orthorhombic InGaO3 in Cmc2_1, #36, under uniaxial strain of -1.5% in the [100] direction by r2SCAN+D3(BJ) -> longest distance from Ga to its first shell of neighbours 1.972 Å, mean transverse strain 0.718 %